crystal  system  method  remark  ⁶³Cu NQCC (eQV_zz/h) [MHz]
alpha-aluminium oxide  lanthanum-on-aluminum substitution next to a copper interstitial, charge 0, spin 1/2, about C1 symmetry, nucleus: Cu with 3 O at 1.95 to 2.00 Å and 1 Al at 2.17 Å, part of the defect and with the most spin  PBEsol on HSE06 geometries  not checked against measurements; this charge is never the stable one  8.17
cubic boron nitride  copper-on-boron substitution, charge 0, spin 1, about C2v symmetry, nucleus: Cu with 4 N at 1.79 to 1.82 Å, part of the defect and with the most spin  DD-PBE0 on HSE06 geometries  not checked against measurements  -84.0